Simulation summary

With HSE06 hybrid DFT, we obtain for S on C's site next to a vacancy of C in 4H-SiC [P63mc] (in its lowest form at each charge) (remark: not checked against measurements) a hydrostatic strain-induced shift in formation energy for charge state q = +2 at ΔV/V = -1.5%, with EF at the valence band maximum of 163 meV, a hydrostatic strain-induced shift in formation energy for charge state q = +2 at ΔV/V = +1.5%, with EF at the valence band maximum of -169 meV, a formation energy at -2% (001) biaxial strain relative to the unstrained crystal, charge state +2, Fermi level at the valence band maximum of 211 meV, a formation energy at +2% (001) biaxial strain relative to the unstrained crystal, charge state +2, Fermi level at the valence band maximum of -145 meV, a formation enthalpy change of the defect in charge state +2 with uniaxial loading along [100] to -1% strain, preferred orientation, Fermi energy at the valence-band edge of 105 meV and a formation enthalpy change of the defect in charge state +2 with uniaxial loading along [100] to +1% strain, preferred orientation, Fermi energy at the valence-band edge of -13 meV.
Calculations on Fe on Ga's site next to Sn on Ga's site in beta-Ga2O3 [C2/m] (in its lowest form at each charge) with HSE06 hybrid DFT (remark: the supercell may bias an open shell's anisotropy; not checked against measurements) yield a hydrostatic strain-induced shift in formation energy for charge state q = +1 at ΔV/V = -1.5%, with EF at the valence band maximum of 137 meV, a hydrostatic strain-induced shift in formation energy for charge state q = +1 at ΔV/V = +1.5%, with EF at the valence band maximum of -134 meV, a formation energy at -2% (001) biaxial strain relative to the unstrained crystal, charge state +1, Fermi level at the valence band maximum of 252 meV, a formation energy at +2% (001) biaxial strain relative to the unstrained crystal, charge state +1, Fermi level at the valence band maximum of -156 meV, a change in defect formation energy at -1% strain under uniaxial stress along [100], charge state +1, Fermi level at the VBM of 22 meV and a change in defect formation energy at +1% strain under uniaxial stress along [100], charge state +1, Fermi level at the VBM of -20 meV.
With HSE06 hybrid DFT, we obtain for Hf_Al-Zr_Al in α-aluminium oxide (most stable geometry for each charge state) (remark: the supercell may bias an open shell's anisotropy; not checked against measurements) a hydrostatic strain-induced shift in formation energy for charge state q = -1 at ΔV/V = -1.5%, with EF at the valence band maximum of 634 meV, a hydrostatic strain-induced shift in formation energy for charge state q = -1 at ΔV/V = +1.5%, with EF at the valence band maximum of -615 meV, a formation energy at -2% (001) biaxial strain relative to the unstrained crystal, charge state -1, Fermi level at the valence band maximum of 1166 meV, a formation energy at +2% (001) biaxial strain relative to the unstrained crystal, charge state -1, Fermi level at the valence band maximum of -1351 meV, a formation enthalpy change of the defect in charge state -1 with uniaxial loading along [100] to -1% strain, preferred orientation, Fermi energy at the valence-band edge of 180 meV and a formation enthalpy change of the defect in charge state -1 with uniaxial loading along [100] to +1% strain, preferred orientation, Fermi energy at the valence-band edge of -285 meV.
With HSE06 hybrid DFT, we obtain for Al on Si's site next to a vacancy of O in Si2N2O [Cmc21] (in its lowest form at each charge) (remark: not checked against measurements) a hydrostatic strain-induced shift in formation energy for charge state q = -1 at ΔV/V = -1.5%, with EF at the valence band maximum of 23 meV, a hydrostatic strain-induced shift in formation energy for charge state q = -1 at ΔV/V = +1.5%, with EF at the valence band maximum of -16 meV, a formation energy at -2% (001) biaxial strain relative to the unstrained crystal, charge state -1, Fermi level at the valence band maximum of -62 meV, a formation energy at +2% (001) biaxial strain relative to the unstrained crystal, charge state -1, Fermi level at the valence band maximum of 79 meV, a change in defect formation energy at -1% strain under uniaxial stress along [100], charge state -1, Fermi level at the VBM of -69 meV and a change in defect formation energy at +1% strain under uniaxial stress along [100], charge state -1, Fermi level at the VBM of 59 meV.
With HSE06 hybrid DFT, we obtain for Au_Si-H_i in elemental silicon-I (most stable geometry for each charge state) (remark: the spin is unsure) a change in defect formation energy at -1.5% volumetric strain under hydrostatic deformation, charge state 0 of 60 meV, a change in defect formation energy at +1.5% volumetric strain under hydrostatic deformation, charge state 0 of -61 meV, a change in defect formation energy at -2% biaxial strain in the (001) plane, most favorable orientation, charge state 0 of 12 meV, a change in defect formation energy at +2% biaxial strain in the (001) plane, most favorable orientation, charge state 0 of -225 meV, a strain-induced shift in formation energy for the lowest-energy defect orientation, uniaxial stress along [110], -1% strain, q = 0 of 0 meV and a strain-induced shift in formation energy for the lowest-energy defect orientation, uniaxial stress along [110], +1% strain, q = 0 of -90 meV.
Calculations on S_N-V_Al in wurtzite aluminium nitride (most stable geometry for each charge state) with HSE06 hybrid DFT (remark: not checked against measurements) yield a hydrostatic strain-induced shift in formation energy for charge state q = -1 at ΔV/V = -1.5%, with EF at the valence band maximum of 213 meV, a hydrostatic strain-induced shift in formation energy for charge state q = -1 at ΔV/V = +1.5%, with EF at the valence band maximum of -223 meV, a formation energy at -2% (001) biaxial strain relative to the unstrained crystal, charge state -1, Fermi level at the valence band maximum of 519 meV, a formation energy at +2% (001) biaxial strain relative to the unstrained crystal, charge state -1, Fermi level at the valence band maximum of -668 meV, a formation enthalpy change of the defect in charge state -1 with uniaxial loading along [100] to -1% strain, preferred orientation, Fermi energy at the valence-band edge of 73 meV and a formation enthalpy change of the defect in charge state -1 with uniaxial loading along [100] to +1% strain, preferred orientation, Fermi energy at the valence-band edge of -130 meV.
Calculations on Te on As's site next to a vacancy of Al in zinc-blende AlAs [F-43m] (in its lowest form at each charge) with HSE06 hybrid DFT (remark: the spin is unsure; not checked against measurements) yield a change in defect formation energy at -1.5% volumetric strain under hydrostatic deformation, charge state 0 of 6 meV, a change in defect formation energy at +1.5% volumetric strain under hydrostatic deformation, charge state 0 of -24 meV, a change in defect formation energy at +2% biaxial strain in the (001) plane, most favorable orientation, charge state 0 of -105 meV, a strain-induced shift in formation energy for the lowest-energy defect orientation, uniaxial stress along [110], -1% strain, q = 0 of -16 meV and a strain-induced shift in formation energy for the lowest-energy defect orientation, uniaxial stress along [110], +1% strain, q = 0 of -36 meV.
Calculations on Hg on Sn's site in rutile SnO2 [P42/mnm] (in its lowest form at each charge) with HSE06 hybrid DFT (remark: the supercell may bias an open shell's anisotropy; not checked against measurements) yield a change in defect formation energy at -1.5% volumetric strain under hydrostatic deformation, charge state 0 of 86 meV, a change in defect formation energy at +1.5% volumetric strain under hydrostatic deformation, charge state 0 of -86 meV, an E_form(ε_biax = -2%) − E_form(ε_biax = 0), (001) plane, q = 0 of 86 meV, an E_form(ε_biax = +2%) − E_form(ε_biax = 0), (001) plane, q = 0 of -86 meV, a strain-induced shift in formation energy for charge state q = 0, uniaxial stress along [100], ε = -1% of 7 meV and a strain-induced shift in formation energy for charge state q = 0, uniaxial stress along [100], ε = +1% of -11 meV.
Calculations on Zn_Cu-Zn_Cu in cuprite dicopper oxide (most stable geometry for each charge state) with HSE06 hybrid DFT (remark: the pair may not be bound; not checked against measurements) yield a hydrostatic strain-induced shift in formation energy for charge state q = +2 at ΔV/V = -1.5%, with EF at the valence band maximum of 46 meV, a hydrostatic strain-induced shift in formation energy for charge state q = +2 at ΔV/V = +1.5%, with EF at the valence band maximum of -47 meV, an E_f(ε) − E_f(0) for charge state q = +2 with EF at the VBM, biaxial strain ε = -2% in the (001) plane, most favorable orientation of 115 meV, an E_f(ε) − E_f(0) for charge state q = +2 with EF at the VBM, biaxial strain ε = +2% in the (001) plane, most favorable orientation of 157 meV, a formation enthalpy change of the defect in charge state +2 with uniaxial loading along [110] to -1% strain, preferred orientation, Fermi energy at the valence-band edge of 47 meV and a formation enthalpy change of the defect in charge state +2 with uniaxial loading along [110] to +1% strain, preferred orientation, Fermi energy at the valence-band edge of 24 meV.
With HSE06 hybrid DFT, we obtain for Ta_Hf-V_Hf in hafnium zirconate [Pc] (chemically ordered alloy, most stable configuration at every charge state) (remark: not checked against measurements) a hydrostatic strain-induced shift in formation energy for charge state q = -3 at ΔV/V = -1.5%, with EF at the valence band maximum of 85 meV, a hydrostatic strain-induced shift in formation energy for charge state q = -3 at ΔV/V = +1.5%, with EF at the valence band maximum of -93 meV, a formation energy at -2% (001) biaxial strain relative to the unstrained crystal, charge state -3, Fermi level at the valence band maximum of -19 meV, a formation energy at +2% (001) biaxial strain relative to the unstrained crystal, charge state -3, Fermi level at the valence band maximum of -151 meV, a change in defect formation energy at -1% strain under uniaxial stress along [100], charge state -3, Fermi level at the VBM of -48 meV and a change in defect formation energy at +1% strain under uniaxial stress along [100], charge state -3, Fermi level at the VBM of 29 meV.
With HSE06 hybrid DFT, we obtain for B on Si's site next to N on O's site in alpha-quartz SiO2 [P3221] (in its lowest form at each charge) (remark: the supercell may bias an open shell's anisotropy; not checked against measurements) a hydrostatic strain-induced shift in formation energy for charge state q = +1 at ΔV/V = -1.5%, with EF at the valence band maximum of -92 meV, a hydrostatic strain-induced shift in formation energy for charge state q = +1 at ΔV/V = +1.5%, with EF at the valence band maximum of 106 meV, a formation energy at -2% (001) biaxial strain relative to the unstrained crystal, charge state +1, Fermi level at the valence band maximum of -396 meV, a formation energy at +2% (001) biaxial strain relative to the unstrained crystal, charge state +1, Fermi level at the valence band maximum of 481 meV, a formation enthalpy change of the defect in charge state +1 with uniaxial loading along [100] to -1% strain, preferred orientation, Fermi energy at the valence-band edge of -204 meV and a formation enthalpy change of the defect in charge state +1 with uniaxial loading along [100] to +1% strain, preferred orientation, Fermi energy at the valence-band edge of 57 meV.
With HSE06 hybrid DFT, we obtain for Sn_C-V_C in cubic diamond (carbon) (most stable geometry for each charge state) a change in defect formation energy at -1.5% volumetric strain under hydrostatic deformation, charge state 0 of 457 meV, a change in defect formation energy at +1.5% volumetric strain under hydrostatic deformation, charge state 0 of -449 meV, a change in defect formation energy at -2% biaxial strain in the (001) plane, most favorable orientation, charge state 0 of 1048 meV, a change in defect formation energy at +2% biaxial strain in the (001) plane, most favorable orientation, charge state 0 of -1074 meV, a strain-induced shift in formation energy for the lowest-energy defect orientation, uniaxial stress along [110], -1% strain, q = 0 of 120 meV and a strain-induced shift in formation energy for the lowest-energy defect orientation, uniaxial stress along [110], +1% strain, q = 0 of -407 meV.
With HSE06 hybrid DFT, we obtain for Mg_Ga-S_N in wurtzite gallium(III) nitride [P63mc] (most stable geometry for each charge state) (remark: not checked against measurements) a change in defect formation energy at -1.5% volumetric strain under hydrostatic deformation, charge state 0 of 269 meV, a change in defect formation energy at +1.5% volumetric strain under hydrostatic deformation, charge state 0 of -264 meV, an E_form(ε_biax = -2%) − E_form(ε_biax = 0), (001) plane, q = 0 of 620 meV, an E_form(ε_biax = +2%) − E_form(ε_biax = 0), (001) plane, q = 0 of -621 meV, a strain-induced shift in formation energy for charge state q = 0, uniaxial stress along [100], ε = -1% of 104 meV and a strain-induced shift in formation energy for charge state q = 0, uniaxial stress along [100], ε = +1% of -108 meV.
Calculations on the Ir_Zn defect in wurtzite zinc(II) oxide (most stable geometry for each charge state) with HSE06 hybrid DFT (remark: not checked against measurements) yield a hydrostatic strain-induced shift in formation energy for charge state q = +1 at ΔV/V = -1.5%, with EF at the valence band maximum of 124 meV, a hydrostatic strain-induced shift in formation energy for charge state q = +1 at ΔV/V = +1.5%, with EF at the valence band maximum of -125 meV, a formation energy at -2% (001) biaxial strain relative to the unstrained crystal, charge state +1, Fermi level at the valence band maximum of 342 meV, a formation energy at +2% (001) biaxial strain relative to the unstrained crystal, charge state +1, Fermi level at the valence band maximum of -336 meV, a formation enthalpy change of the defect in charge state +1 with uniaxial loading along [100] to -1% strain, preferred orientation, Fermi energy at the valence-band edge of 50 meV and a formation enthalpy change of the defect in charge state +1 with uniaxial loading along [100] to +1% strain, preferred orientation, Fermi energy at the valence-band edge of -59 meV.
Calculations on Nb on Hf's site next to interstitial N in monoclinic HfO2 [P21/c] (in its lowest form at each charge) with HSE06 hybrid DFT (remark: not checked against measurements) yield a change in defect formation energy at -1.5% volumetric strain under hydrostatic deformation, charge state 0 of 77 meV, a change in defect formation energy at +1.5% volumetric strain under hydrostatic deformation, charge state 0 of -55 meV, an E_form(ε_biax = -2%) − E_form(ε_biax = 0), (001) plane, q = 0 of -145 meV, an E_form(ε_biax = +2%) − E_form(ε_biax = 0), (001) plane, q = 0 of 154 meV, a strain-induced shift in formation energy for charge state q = 0, uniaxial stress along [100], ε = -1% of 17 meV and a strain-induced shift in formation energy for charge state q = 0, uniaxial stress along [100], ε = +1% of -10 meV.
With HSE06 hybrid DFT, we obtain for Zr_Y-V_O in bixbyite yttrium(III) oxide (most stable geometry for each charge state) (remark: not checked against measurements) a hydrostatic strain-induced shift in formation energy for charge state q = +1 at ΔV/V = -1.5%, with EF at the valence band maximum of -82 meV, a hydrostatic strain-induced shift in formation energy for charge state q = +1 at ΔV/V = +1.5%, with EF at the valence band maximum of 74 meV, an E_f(ε) − E_f(0) for charge state q = +1 with EF at the VBM, biaxial strain ε = -2% in the (001) plane, most favorable orientation of -101 meV, an E_f(ε) − E_f(0) for charge state q = +1 with EF at the VBM, biaxial strain ε = +2% in the (001) plane, most favorable orientation of 140 meV, a formation enthalpy change of the defect in charge state +1 with uniaxial loading along [110] to -1% strain, preferred orientation, Fermi energy at the valence-band edge of -35 meV and a formation enthalpy change of the defect in charge state +1 with uniaxial loading along [110] to +1% strain, preferred orientation, Fermi energy at the valence-band edge of 6 meV.
Calculations on F_O-Y_Zr in monoclinic zirconium oxide (most stable geometry for each charge state) with HSE06 hybrid DFT (remark: the supercell may bias an open shell's anisotropy; not checked against measurements) yield a hydrostatic strain-induced shift in formation energy for charge state q = +1 at ΔV/V = -1.5%, with EF at the valence band maximum of 103 meV, a hydrostatic strain-induced shift in formation energy for charge state q = +1 at ΔV/V = +1.5%, with EF at the valence band maximum of -135 meV, a formation energy at -2% (001) biaxial strain relative to the unstrained crystal, charge state +1, Fermi level at the valence band maximum of 144 meV, a formation energy at +2% (001) biaxial strain relative to the unstrained crystal, charge state +1, Fermi level at the valence band maximum of -215 meV, a change in defect formation energy at -1% strain under uniaxial stress along [100], charge state +1, Fermi level at the VBM of 19 meV and a change in defect formation energy at +1% strain under uniaxial stress along [100], charge state +1, Fermi level at the VBM of -30 meV.
Calculations on the Re_Ga defect in cubic gallium(III) phosphide (most stable geometry for each charge state) with HSE06 hybrid DFT (remark: a doubtful electronic state; not checked against measurements) yield a hydrostatic strain-induced shift in formation energy for charge state q = +1 at ΔV/V = -1.5%, with EF at the valence band maximum of 5 meV, a hydrostatic strain-induced shift in formation energy for charge state q = +1 at ΔV/V = +1.5%, with EF at the valence band maximum of -4 meV, an E_f(ε) − E_f(0) for charge state q = +1 with EF at the VBM, biaxial strain ε = -2% in the (001) plane, most favorable orientation of 62 meV, a formation enthalpy change of the defect in charge state +1 with uniaxial loading along [110] to -1% strain, preferred orientation, Fermi energy at the valence-band edge of 56 meV and a formation enthalpy change of the defect in charge state +1 with uniaxial loading along [110] to +1% strain, preferred orientation, Fermi energy at the valence-band edge of 35 meV.
Calculations on the Ni_Si defect in zinc blende SiGe (chemically ordered alloy, most stable configuration at every charge state) with HSE06 hybrid DFT (remark: the spin is unsure; not checked against measurements) yield a hydrostatic strain-induced shift in formation energy for charge state q = -1 at ΔV/V = -1.5%, with EF at the valence band maximum of -34 meV, a hydrostatic strain-induced shift in formation energy for charge state q = -1 at ΔV/V = +1.5%, with EF at the valence band maximum of 27 meV, an E_f(ε) − E_f(0) for charge state q = -1 with EF at the VBM, biaxial strain ε = -2% in the (001) plane, most favorable orientation of -324 meV, an E_f(ε) − E_f(0) for charge state q = -1 with EF at the VBM, biaxial strain ε = +2% in the (001) plane, most favorable orientation of -355 meV, a formation enthalpy change of the defect in charge state -1 with uniaxial loading along [110] to -1% strain, preferred orientation, Fermi energy at the valence-band edge of -135 meV and a formation enthalpy change of the defect in charge state -1 with uniaxial loading along [110] to +1% strain, preferred orientation, Fermi energy at the valence-band edge of -117 meV.
With HSE06 hybrid DFT, we obtain for V_Te-V_Zn in zinc blende ZnTe (most stable geometry for each charge state) (remark: not checked against measurements) a hydrostatic strain-induced shift in formation energy for charge state q = -2 at ΔV/V = -1.5%, with EF at the valence band maximum of -159 meV, a hydrostatic strain-induced shift in formation energy for charge state q = -2 at ΔV/V = +1.5%, with EF at the valence band maximum of 118 meV, an E_f(ε) − E_f(0) for charge state q = -2 with EF at the VBM, biaxial strain ε = -2% in the (001) plane, most favorable orientation of -448 meV, an E_f(ε) − E_f(0) for charge state q = -2 with EF at the VBM, biaxial strain ε = +2% in the (001) plane, most favorable orientation of -118 meV, a formation enthalpy change of the defect in charge state -2 with uniaxial loading along [110] to -1% strain, preferred orientation, Fermi energy at the valence-band edge of -203 meV and a formation enthalpy change of the defect in charge state -2 with uniaxial loading along [110] to +1% strain, preferred orientation, Fermi energy at the valence-band edge of -40 meV.
With HSE06 hybrid DFT, we obtain for La_Hf-P_Si in hafnium orthosilicate [I41/amd] (most stable geometry for each charge state) (remark: not checked against measurements) a change in defect formation energy at -1.5% volumetric strain under hydrostatic deformation, charge state 0 of 347 meV, a change in defect formation energy at +1.5% volumetric strain under hydrostatic deformation, charge state 0 of -341 meV, an E_form(ε_biax = -2%) − E_form(ε_biax = 0), (001) plane, q = 0 of 748 meV, an E_form(ε_biax = +2%) − E_form(ε_biax = 0), (001) plane, q = 0 of -698 meV, a strain-induced shift in formation energy for the lowest-energy defect orientation, uniaxial stress along [100], -1% strain, q = 0 of 174 meV and a strain-induced shift in formation energy for the lowest-energy defect orientation, uniaxial stress along [100], +1% strain, q = 0 of -173 meV.
With HSE06 hybrid DFT, we obtain for La_Ca-V_F in cubic calcium difluoride (most stable geometry for each charge state) (remark: the supercell may bias an open shell's anisotropy; not checked against measurements) a hydrostatic strain-induced shift in formation energy for charge state q = +1 at ΔV/V = -1.5%, with EF at the valence band maximum of 78 meV, a hydrostatic strain-induced shift in formation energy for charge state q = +1 at ΔV/V = +1.5%, with EF at the valence band maximum of -76 meV, an E_f(ε) − E_f(0) for charge state q = +1 with EF at the VBM, biaxial strain ε = -2% in the (001) plane, most favorable orientation of 210 meV, an E_f(ε) − E_f(0) for charge state q = +1 with EF at the VBM, biaxial strain ε = +2% in the (001) plane, most favorable orientation of -42 meV, a formation enthalpy change of the defect in charge state +1 with uniaxial loading along [110] to -1% strain, preferred orientation, Fermi energy at the valence-band edge of 23 meV and a formation enthalpy change of the defect in charge state +1 with uniaxial loading along [110] to +1% strain, preferred orientation, Fermi energy at the valence-band edge of -9 meV.
Calculations on the Mn_Zn defect in cubic zinc(II) sulfide (most stable geometry for each charge state) with HSE06 hybrid DFT (remark: not checked against measurements) yield a change in defect formation energy at -1.5% volumetric strain under hydrostatic deformation, charge state 0 of 34 meV, a change in defect formation energy at +1.5% volumetric strain under hydrostatic deformation, charge state 0 of -33 meV, an E_form(ε_biax = -2%) − E_form(ε_biax = 0), (001) plane, q = 0 of 33 meV, an E_form(ε_biax = +2%) − E_form(ε_biax = 0), (001) plane, q = 0 of -40 meV, a strain-induced shift in formation energy for charge state q = 0, uniaxial stress along [110], ε = -1% of 9 meV and a strain-induced shift in formation energy for charge state q = 0, uniaxial stress along [110], ε = +1% of -10 meV.
With HSE06 hybrid DFT, we obtain for B on Ga's site next to Ga on As's site in zinc-blende GaAs [F-43m] (in its lowest form at each charge) (remark: the spin is unsure) a change in defect formation energy at -1.5% volumetric strain under hydrostatic deformation, charge state 0 of -93 meV, a change in defect formation energy at +1.5% volumetric strain under hydrostatic deformation, charge state 0 of 82 meV, a change in defect formation energy at +2% biaxial strain in the (001) plane, most favorable orientation, charge state 0 of 34 meV, a strain-induced shift in formation energy for the lowest-energy defect orientation, uniaxial stress along [110], -1% strain, q = 0 of -89 meV and a strain-induced shift in formation energy for the lowest-energy defect orientation, uniaxial stress along [110], +1% strain, q = 0 of 13 meV.